DFT results

At the transition-state theory on HSE06-D3(BJ)//r²SCAN+rVV10 level, tetrakis(dimethylamido)molybdenum adsorbed on hydroxylated ZrO₂(1̄11) in the monoclinic phase, with 4.5 bridging OH/nm² (at a gas pressure of 10 Pa, in a 1.33 nm² simulation cell) (remark: not checked against measurements; includes a rearrangement of the surface) shows a log10(equilibrium coverage) of the molecularly adsorbed species at 250 °C, as a fraction of sites and with reactions neglected of -2.4. At the transition-state theory on HSE06-D3(BJ)//r²SCAN+rVV10 level, tetrakis(dimethylamido)hafnium adsorbed on a full inhibitor layer of butanoic acid (bound by nPrCOOH + NH2* → C4H7O2* + NH3; 4.3 per nm²), less one molecule per cell, on amorphous Si3N4 with 4.3 NH2 and 4.3 NH per nm² (1.16 nm² cell, gas at 10 Pa) (remark: not checked against measurements; one patch of a glass that a learned potential made; the slab has a lower form; with estimated vibrations) shows a log10(equilibrium coverage) of the molecularly adsorbed species at 250 °C, as a fraction of sites and with reactions neglected of -9.0. According to transition-state theory on HSE06-D3(BJ)//r²SCAN+rVV10, bis(ethylcyclopentadienyl)ruthenium adsorbed on a full inhibitor layer of bis(dimethylamino)dimethylsilane (bound by SiMe2(NMe2)2 + H* → SiC4H12N* + C2H7N; 1.8 per nm²), less one molecule per cell, on amorphous Al2O3 with 7.2 OH per nm² (1.11 nm² cell, gas at 10 Pa) (remark: not checked against measurements; one patch of a glass that a learned potential made; the slab has a lower form; with estimated vibrations) has a log10(equilibrium coverage) of the molecularly adsorbed species at 250 °C, as a fraction of sites and with reactions neglected of -2.9. At the transition-state theory on r²SCAN+rVV10 level, MoCl5 adsorbed on a full inhibitor layer of (dimethylamino)trimethylsilane (bound by SiMe3(NMe2) + H* → SiC3H9* + C2H7N; 2.8 per nm²) on Cu₂O(100) slab with 5.6 bridge-bonded OH per nm² (native Cu oxide model) (at a gas pressure of 10 Pa, in a 1.43 nm² simulation cell) (remark: not checked against measurements; its electronic state is in doubt; the adsorbed precursor is ionized, so this holds only at about one per cell; with estimated vibrations) shows a log10(equilibrium coverage) of the molecularly adsorbed species at 400 °C, as a fraction of sites and with reactions neglected of -5.8. According to transition-state theory on optB88-vdW//r²SCAN+rVV10, Ge2H6 adsorbed on methylated amorphous SiO₂ with 2.8 Si-CH₃/nm² and 1.4 OH/nm² (model of SiOCH) (at a gas pressure of 10 Pa, in a 1.45 nm² simulation cell) (remark: not checked against measurements; one patch of a glass that a learned potential made; the slab may have a lower form) has a log10(equilibrium coverage) of the molecularly adsorbed species at 250 °C, as a fraction of sites and with reactions neglected of -6.6. At the transition-state theory on optB88-vdW//r²SCAN+rVV10 level, methoxo(methyl)bis(methylcyclopentadienyl)hafnium adsorbed on a full inhibitor layer of butanethiol (bound by BuSH → C4H9* + S* + ½ H2; 2.7 per nm²), less one molecule per cell, on bare tungsten(110) (at a gas pressure of 10 Pa, in a 1.48 nm² simulation cell) (remark: not checked against measurements; with estimated vibrations) shows a log10(equilibrium coverage) of the molecularly adsorbed species at 250 °C, as a fraction of sites and with reactions neglected of -3.6. At the transition-state theory on optB88-vdW//r²SCAN+rVV10 level, MoO2Cl2 adsorbed on a full inhibitor layer of butyl(dimethylamino)dimethylsilane (bound by SiMe2(nBu)(NMe2) → SiC8H20N* + ½ H2; 2.0 per nm²) on bare molybdenum(110) (at a gas pressure of 10 Pa, in a 1.54 nm² simulation cell) (remark: not checked against measurements; the adsorbed precursor is ionized, so this holds only at about one per cell; with estimated vibrations) shows a log10(equilibrium coverage) of the molecularly adsorbed species at 400 °C, as a fraction of sites and with reactions neglected of -4.3. According to transition-state theory on rev-vdW-DF2//r²SCAN+rVV10, bis(cyclopentadienyl)ruthenium adsorbed on a full inhibitor layer of butylphosphonic acid (bound by BuPO3H2 → PC4H10O3* + ½ H2; 5.7 per nm²), less one molecule per cell, on bare ruthenium(0001) (at a gas pressure of 10 Pa, in a 1.57 nm² simulation cell) (remark: not checked against measurements; the reference layer relaxed to a lower form; with estimated vibrations) has a log10(equilibrium coverage) of the molecularly adsorbed species at 250 °C, as a fraction of sites and with reactions neglected of -9.0. According to transition-state theory on r²SCAN+rVV10, tetrakis(dimethylamido)hafnium adsorbed on a full inhibitor layer of butanethiol (bound by BuSH → C4H9S* + ½ H2; 5.6 per nm²) on pristine TiN(100) (at a gas pressure of 10 Pa, in a 1.78 nm² simulation cell) (remark: not checked against measurements; its electronic state is in doubt; the reference layer relaxed to a lower form; with estimated vibrations) has a log10(equilibrium coverage) of the molecularly adsorbed species at 250 °C, as a fraction of sites and with reactions neglected of -10.8. At the transition-state theory on ωB97M-V//r²SCAN+rVV10 level, H2 adsorbed on OH-terminated a-WO₃ (4.1 OH/nm²) as a model for tungsten native oxide (at a gas pressure of 10 Pa, in a 1.46 nm² simulation cell) (remark: not checked against measurements; one patch of a glass that a learned potential made) shows a log10(equilibrium coverage) of the molecularly adsorbed species at 250 °C, as a fraction of sites and with reactions neglected of -8.0. According to transition-state theory on rev-vdW-DF2//r²SCAN+rVV10, tetrakis(dimethylamido)hafnium adsorbed on a full inhibitor layer of trichloro(propyl)silane (bound by Si(nPr)Cl3 + H* → SiC3H7Cl2* + HCl; 2.5 per nm²) on amorphous HfO₂ film surface with an areal OH density of 6.7/nm² (at a gas pressure of 10 Pa, in a 1.19 nm² simulation cell) (remark: not checked against measurements; one patch of a glass that a learned potential made; with estimated vibrations) has a log10(equilibrium coverage) of the molecularly adsorbed species at 250 °C, as a fraction of sites and with reactions neglected of -8.8. At the transition-state theory on optB88-vdW//r²SCAN+rVV10 level, tricarbonyl(trimethylenemethane)ruthenium adsorbed on bare cobalt(0001) (at a gas pressure of 10 Pa, in a 0.84 nm² simulation cell) (remark: not checked against measurements; the adsorbed molecule has a nearly broken bond) shows a log10(equilibrium coverage) of the molecularly adsorbed species at 250 °C, as a fraction of sites and with reactions neglected of 0.0. According to transition-state theory on r²SCAN+rVV10, HfCl4 adsorbed on a full inhibitor layer of methanesulfonic acid (bound by MeSO3H → CH3SO3* + ½ H2; 5.4 per nm²) on bare Cu(111) (1.48 nm² cell, gas at 10 Pa) (remark: not checked against measurements; the reference layer relaxed to a lower form; with estimated vibrations) has a log10(equilibrium coverage) of the molecularly adsorbed species at 250 °C, as a fraction of sites and with reactions neglected of -2.7. According to transition-state theory on r²SCAN+rVV10, butanal adsorbed on bare (001) face of TiSi₂ in the C54 structure (Strukturbericht notation) (at a gas pressure of 10 Pa, in a 1.57 nm² simulation cell) (remark: not checked against measurements; the adsorbed molecule has a nearly broken bond; the slab has a lower form) has a log10(equilibrium coverage) of the molecularly adsorbed species at 250 °C, as a fraction of sites and with reactions neglected of 0.0.